First-principles data

- single Au atom adsorbed on Ni(100): RPBE distance to the closest Ni atom at the energetically most favorable site 2.61 Å, vertical distance above the outermost atom of the clean surface, at the minimum-energy site 1.90 Å, Bader charge at the lowest-energy site -0.33 e, adatom local spin magnetic moment, magnitude, by Hirshfeld analysis at the energetically most favorable site 0.06 μ_B